Simulation summary

## amorphous Hf52Nb20La14Ti14 oxide
r2SCAN+rVV10 results
remark: a learned potential made the glass
density (d): 7.274 g/cm^3
elastic modulus: 123.616 GPa
mean cation coordination number: 6.357
avg. bond length: 2.129 angstrom
formation energy per atom: -3.507 eV per atom

## amorphous Sn54Zn31Zr8In7 oxide
r2SCAN+rVV10 results
remark: a learned potential made the glass
density (d): 6.269 g/cm^3
elastic modulus: 110.240 GPa
mean cation coordination number: 5.429
avg. bond length: 2.060 angstrom
formation energy per atom: -1.874 eV per atom